Cu2WP2Cl2, 2D form by PBEsol -> calculated maximum gap around the Fermi energy 0.842 eV, calculated electronic gap between occupied and empty levels 0.842 eV